Computed values

According to GGA-PBEsol, Sr3PtO4 (No. 139) has a lowest optical phonon at the zone centre (negative if imaginary) of 26.77 cm⁻¹, a mean electronic relative permittivity of 5.019, a long-wavelength refractive index (mean over directions) of 2.240 and a birefringence (extraordinary less ordinary index) of -0.198. At the SevenNet-0 (machine-learned potential) level, SrRhSi (No. 129) (remark: doubtful: it relaxed to a cell whose proportions differ from the given one's by over 8%) shows a formation energy of -0.81 eV per atom.